According to HSE06 hybrid DFT, an aluminum-vacancy complex in elemental silicon (Si) (in its lowest form at each charge) has a strain-induced change in formation energy of the defect in charge state 0, most favourable orientation, (001) biaxial strain of -2% of -465 meV and a formation energy at +1% strain under [110] uniaxial stress relative to the unstrained crystal, charge state 0, energetically most favourable orientation of -27 meV.